Computed values

Crystal	Symmetry	System	measured	Theory	Remark	Electron affinity [eV]
trigonal ordered CdSe0.5Te0.5	P3m1	(11-20) face, slab thickness = 4.4 Å	-	LDA	-	3.54
tetragonal ordered Rb0.5Na0.5F	P4/mmm	(110) face, slab thickness = 7.9 Å	-	r²SCAN	-	0.54
HNaO	-	2D form	-	LDA	-	1.30
In2AlSb2As	P3m1	(11-20) surface, 6.6 Å film	-	GGA-PBE	-	4.46
rhombohedral ordered Cd0.5Zn0.5Se	R3m	(11-20) face, slab thickness = 4.1 Å	-	HSE06@PBE	-	3.38
MgCdSSe	R3m	(11-20) surface, 8.3 Å film	-	GGA-PBEsol	-	4.01
In2TeSe	P3m1	sheet, 1 layer	-	rev-vdW-DF2	doubtful	4.77
GaSb-I	-	(110) face, slab thickness = 8.6 Å	electron affinity = 4.06 eV (single crystal, (110) face, photoelectric threshold minus gap)	GGA-PBE	-	3.75
monoclinic Ge2Si	C2/c	(001) face, 9.7 Å thick hydrogen-passivated film	-	GGA-PBEsol	-	3.68
trigonal AsIn3PSb	P3m1	(11-20) face, slab thickness = 6.5 Å	-	MS2	-	4.60
monoclinic ordered ScSbSe0.5Te2.5	Cm	2D form, 2 layers thick	-	PBE+D3(BJ)	doubtful	4.80
SiGeO4	C2221	(110) surface, 5.0 Å film	-	GGA-PBE	doubtful: the cells may differ in a second way, such as a distortion that only some of them made, so their differences needn't come from the stated change	4.28
orthorhombic ordered In0.5Ga0.5P	Pmn21	(100) face, slab thickness = 6.1 Å	-	LDA	-	4.55
monoclinic ordered Ge0.8Si0.2	C2/m	(001) face, 8.5 Å thick hydrogen-passivated film	-	HSE06@PBE	-	3.18
rhombohedral ordered CdS0.5Se0.5	R3m	(11-20) face, slab thickness = 8.4 Å	-	PBE+D4	-	4.23
In2SeS	P-3m1	sheet, 1 layer	-	HSE06@PBE	doubtful	4.31
tetragonal Al2As3Ga	I-4m2	(100) face, slab thickness = 8.0 Å	-	r2SCAN+D3(BJ)	-	4.14
alpha-Ga2O3	R-3c	(0001) face, slab thickness = 6.7 Å	Ga2O3 (C2/m): electron affinity = 4 eV	HSE06@PBE	-	3.67
Sn2F3I	Cmcm	(110) surface, 4.1 Å film	-	GGA-PBEsol	-	2.92
rutile HfO2	P42/mnm	(001) face, slab thickness = 11.3 Å	HfO2 (phase not stated): electron affinity = 2.5 eV	GGA-PBE	-	2.01
CsKO	F-43m	(110) surface, 11.7 Å film	-	LDA	-	1.38
portlandite CaH2O2	-	2D form, number of layers: 1	-	PBE+D3(BJ)	-	1.19
trigonal MoSeTe	P-3m1	2D form, 3 layers thick	-	HSE06@PBE	doubtful	3.37
tetragonal Ge2Pt3SiTi3	I-4m2	(100) face, slab thickness = 8.4 Å	-	GGA-PBE	-	4.18
Si2GeSn	P3m1	(11-20) surface, 8.2 Å film, hydrogen-capped	-	HSE06	-	3.10
monoclinic GaIn2SSe2	Cm	2D form, 2 layers thick	-	PBE+D3	doubtful	4.43
ZrHfO4	P21/m	(010) surface, 6.9 Å film	-	HSE06@PBE	-	1.77
rhombohedral ordered In0.4Ga0.4Al0.2As	R3m	(11-20) face, slab thickness = 6.2 Å	-	GGA-PBEsol	-	4.77
tetragonal CuH2Li	I-42d	(110) face, slab thickness = 9.0 Å	-	PBE+D3(BJ)	-	2.58
monoclinic ordered YSc0.5In0.5N2	Cm	(010) face, slab thickness = 6.8 Å	-	GGA-PBE	-	3.05
ZnTe	-	(10-10) film, about 7 Å thick, with Se for the outermost Te	-	PBE+D3(BJ)	-	3.77
monoclinic AsO4Sb	P21/m	2D form, 2 layers thick	-	r2SCAN+rVV10	-	2.80